{"formula": "BaMnSn", "sg": "P4/nmm", "xc": "GGA-PBEsol", "arithmetic mean of the Voigt and Reuss shear moduli [GPa]": 20.82, "Hill Young's modulus E_H [GPa]": 51.88, "maximum phonon frequency at Γ (simulation cell) [cm^-1]": 179.1, "maximum local spin moment [Bohr magnetons]": 3.835, "Hill-averaged Poisson ratio": 0.246, "polycrystalline longitudinal sound velocity [km s⁻¹]": 3.223}
{"formula": "Bi₂ScS₄Br", "sg": "C2/m, No. 12", "xc": "PET-MAD-S 1.6 (machine-learned potential)", "arithmetic mean of the Voigt and Reuss shear moduli [GPa]": 21.55, "Hill Young's modulus E_H [GPa]": 52.53, "Hill-averaged Poisson ratio": 0.219, "polycrystalline longitudinal sound velocity [km s⁻¹]": 3.277, "shear sound speed (polycrystalline) [km s⁻¹]": 1.966, "Debye characteristic temperature from elastic data [K]": 221.5}
{"formula": "PtFeF₆", "sg": "R-3, No. 148", "xc": "PET-OMat-S (machine-learned potential)", "arithmetic mean of the Voigt and Reuss shear moduli [GPa]": 21.22, "Hill Young's modulus E_H [GPa]": 52.01, "elastic stiffness coefficient c11 [GPa]": 50.73, "elastic stiffness coefficient c12 [GPa]": 7.17, "elastic stiffness coefficient c13 [GPa]": 29.92, "elastic stiffness coefficient c33 [GPa]": 72.25}
{"formula": "AlGaB₂N₄", "sg": "Pm, No. 6", "xc": "PET-OMat-S (machine-learned potential)", "arithmetic mean of the Voigt and Reuss shear moduli [GPa]": 171.8, "Hill Young's modulus E_H [GPa]": 417.2, "Hill-averaged Poisson ratio": 0.215, "Vickers hardness H_V from an empirical formula [GPa]": 25.93, "polycrystalline longitudinal sound velocity [km s⁻¹]": 10.46, "shear sound speed (polycrystalline) [km s⁻¹]": 6.304}
{"formula": "Mg₅S₄Se", "sg": "I4/mmm, No. 139", "xc": "PET-OMAD-S (machine-learned potential)", "arithmetic mean of the Voigt and Reuss shear moduli [GPa]": 49.50, "Hill Young's modulus E_H [GPa]": 120.4, "elastic stiffness coefficient c11 [GPa]": 135.8, "elastic stiffness coefficient c12 [GPa]": 38.12, "elastic stiffness coefficient c13 [GPa]": 37.15, "elastic stiffness coefficient c33 [GPa]": 138.9}
{"formula": "Ga₂CdTi", "sg": "P4/mmm, No. 123", "xc": "PET-OMat-S (machine-learned potential)", "arithmetic mean of the Voigt and Reuss shear moduli [GPa]": 40.36, "Hill Young's modulus E_H [GPa]": 104.2, "elastic stiffness coefficient c11 [GPa]": 134.2, "elastic stiffness coefficient c12 [GPa]": 62.65, "elastic stiffness coefficient c13 [GPa]": 51.10, "elastic stiffness coefficient c33 [GPa]": 147.0}
{"formula": "MgAgGaSe3", "sg": "Cm", "xc": "PET-MAD-S 1.6 (machine-learned potential)", "arithmetic mean of the Voigt and Reuss shear moduli [GPa]": 17.34, "Hill Young's modulus E_H [GPa]": 46.66, "Hill-averaged Poisson ratio": 0.346, "polycrystalline longitudinal sound velocity [km s⁻¹]": 3.922, "shear sound speed (polycrystalline) [km s⁻¹]": 1.905, "Debye characteristic temperature from elastic data [K]": 216.8}
{"formula": "Ti₂MgC", "sg": "R3m, No. 160", "xc": "PET-OMat-S (machine-learned potential)", "arithmetic mean of the Voigt and Reuss shear moduli [GPa]": 50.58, "Hill Young's modulus E_H [GPa]": 127.7, "elastic stiffness coefficient c11 [GPa]": 214.8, "elastic stiffness coefficient c12 [GPa]": 63.79, "elastic stiffness coefficient c13 [GPa]": 29.59, "elastic stiffness coefficient c33 [GPa]": 150.8}
{"formula": "InNa₂SbI₆", "sg": "R3, No. 146", "xc": "PET-OMAD-S (machine-learned potential)", "arithmetic mean of the Voigt and Reuss shear moduli [GPa]": 3.96, "Hill Young's modulus E_H [GPa]": 10.85, "elastic stiffness coefficient c11 [GPa]": 18.01, "elastic stiffness coefficient c12 [GPa]": 11.34, "elastic stiffness coefficient c13 [GPa]": 12.04, "elastic stiffness coefficient c33 [GPa]": 18.17}
{"formula": "WC-type MoP", "xc": "PET-OMAD-S (machine-learned potential)", "arithmetic mean of the Voigt and Reuss shear moduli [GPa]": 111.8, "Hill Young's modulus E_H [GPa]": 286.5, "elastic stiffness coefficient c11 [GPa]": 301.5, "elastic stiffness coefficient c12 [GPa]": 126.4, "elastic stiffness coefficient c13 [GPa]": 185.7, "elastic stiffness coefficient c33 [GPa]": 427.4}
{"formula": "BiCdBaBr", "sg": "R-3m, No. 166", "xc": "GGA-PBEsol", "arithmetic mean of the Voigt and Reuss shear moduli [GPa]": 10.77, "Hill Young's modulus E_H [GPa]": 29.00, "elastic stiffness coefficient c11 [GPa]": 52.85, "elastic stiffness coefficient c12 [GPa]": 26.90, "elastic stiffness coefficient c13 [GPa]": 21.94, "elastic stiffness coefficient c33 [GPa]": 39.69}
{"formula": "SnZnNa₂Te₄", "sg": "I-4, No. 82", "xc": "MACE-MPA-0 (machine-learned potential)", "arithmetic mean of the Voigt and Reuss shear moduli [GPa]": 5.15, "Hill Young's modulus E_H [GPa]": 13.98, "elastic stiffness coefficient c11 [GPa]": 35.40, "elastic stiffness coefficient c12 [GPa]": 15.75, "elastic stiffness coefficient c13 [GPa]": 17.74, "elastic stiffness coefficient c33 [GPa]": 14.25}